Calculated properties

Calculations on Ni$_{7}$Cu$_{2}$ (P$\bar{6}$2m) with MACE-MPA-0 (machine-learned potential) (remark: without LO-TO splitting) yield a highest optical phonon frequency at Γ of 276 cm-1.

With MACE-MPA-0+D3(BJ) (machine-learned potential), we obtain for NpO$_{2}$F$_{2}$ (neptunyl fluoride) (R$\bar{3}$m) (remark: without LO-TO splitting) a highest optical phonon frequency at Γ of 929 cm-1.

With PBEsol, we obtain for LaScO$_{3}$ (lanthanum scandate) (P2/c) (remark: without LO-TO splitting) a highest optical phonon frequency at Γ of 602 cm-1.

With vdW-DF3-opt2, we obtain for C$_{2}$H$_{3}$P (Cmc2$_{1}$) (3 GPa) (remark: without LO-TO splitting) a highest optical phonon frequency at Γ of 2924 cm-1.